Relaxed structures from a DFT study of CH3CHI adsorbed on Ir(111) precovered with 1.9 (MeCp) per nm²

They can include metastable forms and reference structures, such as a clean host or a free molecule. Learned potentials proposed many of the starting structures, and made any amorphous part.

A slab (C20H25IIr150), relaxed in rev-vdW-DF2 with the first 100 atoms held:
196
Lattice="13.643 0 0 -6.8215 11.8152 0 0 0 27.5" pbc="T T F"
Ir 1.364 0.788 6
Ir 4.093 0.788 6
Ir 6.821 0.788 6
Ir 9.55 0.788 6
Ir 12.279 0.788 6
Ir 0 3.151 6
Ir 2.729 3.151 6
Ir 5.457 3.151 6
Ir 8.186 3.151 6
Ir 10.914 3.151 6
Ir -1.364 5.514 6
Ir 1.364 5.514 6
Ir 4.093 5.514 6
Ir 6.822 5.514 6
Ir 9.55 5.514 6
Ir -2.729 7.877 6
Ir 0 7.877 6
Ir 2.729 7.877 6
Ir 5.457 7.877 6
Ir 8.186 7.877 6
Ir -4.093 10.24 6
Ir -1.364 10.24 6
Ir 1.364 10.24 6
Ir 4.093 10.24 6
Ir 6.822 10.24 6
Ir 0 0 8.228
Ir 2.729 0 8.228
Ir 5.457 0 8.228
Ir 8.186 0 8.228
Ir 10.914 0 8.228
Ir -1.364 2.363 8.228
Ir 1.364 2.363 8.228
Ir 4.093 2.363 8.228
Ir 6.822 2.363 8.228
Ir 9.55 2.363 8.228
Ir -2.729 4.726 8.228
Ir 0 4.726 8.228
Ir 2.729 4.726 8.228
Ir 5.457 4.726 8.228
Ir 8.186 4.726 8.228
Ir -4.093 7.089 8.228
Ir -1.364 7.089 8.228
Ir 1.364 7.089 8.228
Ir 4.093 7.089 8.228
Ir 6.821 7.089 8.228
Ir -5.457 9.452 8.228
Ir -2.729 9.452 8.228
Ir 0 9.452 8.228
Ir 2.729 9.452 8.228
Ir 5.457 9.452 8.228
Ir 0 1.575 10.456
Ir 2.729 1.575 10.456
Ir 5.457 1.575 10.456
Ir 8.186 1.575 10.456
Ir 10.914 1.575 10.456
Ir -1.364 3.938 10.456
Ir 1.364 3.938 10.456
Ir 4.093 3.938 10.456
Ir 6.822 3.938 10.456
Ir 9.55 3.938 10.456
Ir -2.729 6.301 10.456
Ir 0 6.301 10.456
Ir 2.729 6.301 10.456
Ir 5.457 6.301 10.456
Ir 8.186 6.301 10.456
Ir -4.093 8.665 10.456
Ir -1.364 8.665 10.456
Ir 1.364 8.665 10.456
Ir 4.093 8.665 10.456
Ir 6.821 8.665 10.456
Ir -5.457 11.027 10.456
Ir -2.729 11.027 10.456
Ir 0 11.027 10.456
Ir 2.729 11.027 10.456
Ir 5.457 11.027 10.456
Ir 1.364 0.788 12.684
Ir 4.093 0.788 12.684
Ir 6.821 0.788 12.684
Ir 9.55 0.788 12.684
Ir 12.279 0.788 12.684
Ir 0 3.151 12.684
Ir 2.729 3.151 12.684
Ir 5.457 3.151 12.684
Ir 8.186 3.151 12.684
Ir 10.914 3.151 12.684
Ir -1.364 5.514 12.684
Ir 1.364 5.514 12.684
Ir 4.093 5.514 12.684
Ir 6.822 5.514 12.684
Ir 9.55 5.514 12.684
Ir -2.729 7.877 12.684
Ir 0 7.877 12.684
Ir 2.729 7.877 12.684
Ir 5.457 7.877 12.684
Ir 8.186 7.877 12.684
Ir -4.093 10.24 12.684
Ir -1.364 10.24 12.684
Ir 1.364 10.24 12.684
Ir 4.093 10.24 12.684
Ir 6.822 10.24 12.684
Ir 2.735 0.01 14.912
Ir 9.531 2.346 14.904
Ir 1.375 2.362 14.893
Ir 4.087 2.356 14.906
Ir 6.833 2.355 14.91
Ir 12.272 2.367 14.892
Ir -2.729 4.739 14.902
Ir 0.002 4.74 14.89
Ir 2.73 4.75 14.898
Ir 5.454 4.745 14.903
Ir 8.188 4.726 14.875
Ir -4.068 7.083 14.91
Ir -1.368 7.095 14.908
Ir 1.368 7.084 14.925
Ir 4.092 7.087 14.91
Ir 6.808 7.08 14.911
Ir -5.448 9.45 14.896
Ir 5.445 9.445 14.894
Ir -2.702 9.451 14.94
Ir -0.011 9.453 14.933
Ir 2.731 9.457 14.927
Ir -6.821 11.812 14.885
Ir -1.367 11.8 14.927
Ir 1.362 11.812 14.912
Ir 4.067 11.799 14.901
Ir 5.444 1.614 17.046
Ir 10.947 1.587 17.041
Ir -1.364 3.895 17.047
Ir 1.344 3.935 17.049
Ir 4.098 3.926 17.034
Ir -4.126 8.677 17.05
Ir 1.366 8.662 17.03
Ir -0.017 1.572 17.057
Ir 9.532 3.946 17.06
Ir 6.844 3.95 17.057
Ir 0.003 6.27 17.115
Ir 8.186 6.285 17.059
Ir 4.119 8.677 17.127
Ir 6.855 8.686 17.052
Ir -5.491 11.023 17.07
Ir -0.002 11.035 17.131
Ir 5.479 11.034 17.063
Ir 2.705 1.62 17.217
Ir -2.754 11.057 17.165
Ir 8.178 1.623 17.308
Ir -2.766 6.261 17.288
Ir 2.731 6.283 17.279
Ir 5.508 6.289 17.306
Ir -1.378 8.653 17.306
Ir 2.755 11.037 17.273
C 2.727 1.77 19.24
C -0.446 6.481 19.172
C 4.121 8.119 19.18
C 0.496 11.296 19.183
C 9.649 0.021 19.313
C 7.486 0.961 19.286
C 3.401 5.833 19.317
C -1.81 5.882 19.257
C 2.943 7.197 19.26
C 5.309 7.221 19.279
C -0.669 7.957 19.274
C -2.081 8.215 19.33
C 1.886 10.751 19.259
C 8.883 1.307 19.367
C 4.899 5.841 19.368
C -2.812 6.912 19.363
H 3.552 2.392 19.618
H -1.961 4.867 19.633
H 6.694 1.59 19.7
H 1.994 7.52 19.688
H 6.257 7.582 19.685
H 0.073 8.623 19.715
H 2.088 9.767 19.681
H 0.707 1.188 19.816
H 5.401 3.785 19.837
H 2.835 5.02 19.778
H 0.333 6.028 19.798
H 4.125 9.009 19.823
H -2.514 9.078 19.836
H -0.266 10.842 19.828
I -3.14 11.534 19.831
H 3.824 11.764 19.754
H 10.431 2.736 19.862
H 1.062 2.924 19.888
H 8.825 7.534 19.878
C 1.484 1.921 20.087
H 8.767 3.348 20.063
H 6.725 4.946 20.085
H 9.123 5.784 20.05
C 9.41 2.463 20.173
C 5.638 4.807 20.172
C 9.57 6.78 20.175
H 1.703 1.844 21.166
H 9.439 2.18 21.242
H 5.355 4.897 21.237
H -3.838 6.929 21.246

A slab (C20H25IIr150), relaxed in rev-vdW-DF2 with the first 100 atoms held:
196
Lattice="13.643 0 0 -6.8215 11.8152 0 0 0 27.5" pbc="T T F"
Ir 1.364 0.788 6
Ir 4.093 0.788 6
Ir 6.821 0.788 6
Ir 9.55 0.788 6
Ir 12.279 0.788 6
Ir 0 3.151 6
Ir 2.729 3.151 6
Ir 5.457 3.151 6
Ir 8.186 3.151 6
Ir 10.914 3.151 6
Ir -1.364 5.514 6
Ir 1.364 5.514 6
Ir 4.093 5.514 6
Ir 6.822 5.514 6
Ir 9.55 5.514 6
Ir -2.729 7.877 6
Ir 0 7.877 6
Ir 2.729 7.877 6
Ir 5.457 7.877 6
Ir 8.186 7.877 6
Ir -4.093 10.24 6
Ir -1.364 10.24 6
Ir 1.364 10.24 6
Ir 4.093 10.24 6
Ir 6.822 10.24 6
Ir 0 0 8.228
Ir 2.729 0 8.228
Ir 5.457 0 8.228
Ir 8.186 0 8.228
Ir 10.914 0 8.228
Ir -1.364 2.363 8.228
Ir 1.364 2.363 8.228
Ir 4.093 2.363 8.228
Ir 6.822 2.363 8.228
Ir 9.55 2.363 8.228
Ir -2.729 4.726 8.228
Ir 0 4.726 8.228
Ir 2.729 4.726 8.228
Ir 5.457 4.726 8.228
Ir 8.186 4.726 8.228
Ir -4.093 7.089 8.228
Ir -1.364 7.089 8.228
Ir 1.364 7.089 8.228
Ir 4.093 7.089 8.228
Ir 6.821 7.089 8.228
Ir -5.457 9.452 8.228
Ir -2.729 9.452 8.228
Ir 0 9.452 8.228
Ir 2.729 9.452 8.228
Ir 5.457 9.452 8.228
Ir 0 1.575 10.456
Ir 2.729 1.575 10.456
Ir 5.457 1.575 10.456
Ir 8.186 1.575 10.456
Ir 10.914 1.575 10.456
Ir -1.364 3.938 10.456
Ir 1.364 3.938 10.456
Ir 4.093 3.938 10.456
Ir 6.822 3.938 10.456
Ir 9.55 3.938 10.456
Ir -2.729 6.301 10.456
Ir 0 6.301 10.456
Ir 2.729 6.301 10.456
Ir 5.457 6.301 10.456
Ir 8.186 6.301 10.456
Ir -4.093 8.665 10.456
Ir -1.364 8.665 10.456
Ir 1.364 8.665 10.456
Ir 4.093 8.665 10.456
Ir 6.821 8.665 10.456
Ir -5.457 11.027 10.456
Ir -2.729 11.027 10.456
Ir 0 11.027 10.456
Ir 2.729 11.027 10.456
Ir 5.457 11.027 10.456
Ir 1.364 0.788 12.684
Ir 4.093 0.788 12.684
Ir 6.821 0.788 12.684
Ir 9.55 0.788 12.684
Ir 12.279 0.788 12.684
Ir 0 3.151 12.684
Ir 2.729 3.151 12.684
Ir 5.457 3.151 12.684
Ir 8.186 3.151 12.684
Ir 10.914 3.151 12.684
Ir -1.364 5.514 12.684
Ir 1.364 5.514 12.684
Ir 4.093 5.514 12.684
Ir 6.822 5.514 12.684
Ir 9.55 5.514 12.684
Ir -2.729 7.877 12.684
Ir 0 7.877 12.684
Ir 2.729 7.877 12.684
Ir 5.457 7.877 12.684
Ir 8.186 7.877 12.684
Ir -4.093 10.24 12.684
Ir -1.364 10.24 12.684
Ir 1.364 10.24 12.684
Ir 4.093 10.24 12.684
Ir 6.822 10.24 12.684
Ir 0.002 0.003 14.881
Ir 2.733 0.013 14.913
Ir 8.186 0.014 14.904
Ir 10.912 0.016 14.898
Ir 6.834 2.349 14.914
Ir 1.37 2.365 14.897
Ir 4.083 2.362 14.904
Ir 9.549 2.359 14.91
Ir 12.263 2.357 14.909
Ir -0.005 4.737 14.898
Ir 2.726 4.748 14.906
Ir 5.458 4.734 14.898
Ir 8.196 4.722 14.894
Ir 10.906 4.732 14.925
Ir -4.069 7.078 14.907
Ir -1.369 7.09 14.908
Ir 1.37 7.081 14.914
Ir 4.091 7.093 14.908
Ir 6.818 7.086 14.898
Ir -5.449 9.449 14.897
Ir -0.012 9.445 14.912
Ir 2.739 9.441 14.914
Ir 5.44 9.448 14.903
Ir -2.707 9.451 14.941
Ir -1.373 11.811 14.899
Ir -1.336 3.913 17.036
Ir 4.098 3.929 17.044
Ir 6.804 3.946 17.047
Ir 1.365 8.7 17.032
Ir 2.731 11.013 17.037
Ir -0.003 1.565 17.059
Ir 5.453 1.588 17.063
Ir 1.353 3.938 17.057
Ir 9.526 3.939 17.141
Ir -0.003 6.266 17.111
Ir 5.496 6.278 17.149
Ir 8.177 6.297 17.055
Ir -4.131 8.678 17.05
Ir 6.856 8.688 17.052
Ir -5.479 11.022 17.068
Ir -0.011 11.029 17.062
Ir 5.484 11.038 17.061
Ir 2.703 1.609 17.227
Ir -2.738 11.06 17.164
Ir 8.146 1.551 17.306
Ir 10.934 1.554 17.281
Ir -2.766 6.296 17.296
Ir 2.723 6.29 17.285
Ir -1.353 8.681 17.292
Ir 4.119 8.692 17.257
C 2.745 1.766 19.248
C 9.553 3.349 19.188
C -0.48 6.465 19.164
C 5.03 6.549 19.204
C 4.876 8.044 19.237
C 10.287 1.069 19.313
C 8.37 2.442 19.288
C 10.739 2.434 19.267
C -1.879 5.957 19.261
C 3.621 6.035 19.259
C 2.701 7.136 19.314
C -0.602 7.95 19.262
C -1.989 8.305 19.324
C 3.485 8.4 19.307
C 8.791 1.067 19.367
C -2.803 7.057 19.364
H 3.503 2.478 19.607
H 5.682 8.675 19.62
H 7.423 2.789 19.708
H 11.697 2.756 19.68
H -2.081 4.974 19.686
H 3.412 5.056 19.699
H 0.193 8.584 19.659
H 10.864 0.254 19.756
H 0.257 5.946 19.789
H 1.735 7.086 19.805
H -2.359 9.191 19.838
H 3.108 9.309 19.776
H 1.454 10.822 19.81
I -2.877 11.652 19.822
H 0.815 0.958 19.855
H 0.976 2.727 19.92
H 9.551 4.222 19.851
H 8.922 7.889 19.906
H 6.976 0.18 20.125
C 1.506 1.776 20.113
H 6.064 4.853 20.059
H 9.019 6.12 20.058
H 6.987 6.374 20.103
C 8.062 0.025 20.171
C 5.985 5.941 20.209
C -4.061 7.053 20.184
H 8.381 0.093 21.228
H 1.748 1.727 21.189
H 5.63 6.128 21.241
H -3.8 7.161 21.254
